PET-OMat-S (machine-learned potential) run on ZrTiSi2 in Pmn21, +0.8% biaxial strain in the (010) plane finished: volume = 17 Å^3/atom
CHGNet 0.3.0 (machine-learned potential) run on GdCuSb2 in P4/nmm, -1.5% biaxial strain in the (100) plane finished: volume = 23 Å^3/atom
PET-OMat-S (machine-learned potential) run on In4Al2P3N3 in Cm finished: volume = 19 Å^3/atom
PET-OMAD-S (machine-learned potential) run on Mg2GeSiN4 in P21, +0.5% biaxial strain in the (010) plane finished: volume = 11 Å^3/atom
GGA-PBEsol run on ZnAu2GeS4 in I-42m finished: volume = 21 Å^3/atom
MACE-MPA-0 (machine-learned potential) run on SnMgAs2 in R3m, -1.5% uniaxial strain along [0001] finished: volume = 28 Å^3/atom
PET-OMat-S (machine-learned potential) run on AlIn3P4 in R3m finished: volume = 25 Å^3/atom
r²SCAN run on MgCdH3F in Amm2 finished: volume = 12 Å^3/atom